Computed values

Q: What does DFT-r2SCAN give for a Ga atom (bonded to 6 O; to 5 O without the defect; 2.75 Å from the defect) at interstitial H (charge +1; as a hydroxyl; nearest metals Ga at 2.5 Å, Zn at 2.5 Å, Zn at 2.7 Å, Ga at 2.8 Å and Ga at 3.0 Å) in amorphous-phase InGaZnO4 (remark: not checked against measurements; a learned potential made the glass; includes a lasting rearrangement of the glass; without the cell's charged background, about 0.2 eV higher per unit of positive charge; with the core hole its sign may differ)?
A: The Ga 1s XPS binding energy shift (initial-state approximation) referenced to the mean of all Ga sites in the defect-free film is -0.22 eV and the Ga 1s binding energy shift without final-state effects, relative to the same atom in the absence of the defect is -0.10 eV.